According to PET-OMat-S (machine-learned potential), InBN$_{2}$ (space group R3m) (remark: without LO-TO splitting) has a highest zone-center phonon of 1141 cm⁻¹.
At the PBEsol level, LiBaGaP$_{2}$ (space group I$\bar{4}$m2) (uniaxial [001] strain of +1%) shows a volume of 21 Å³ per atom.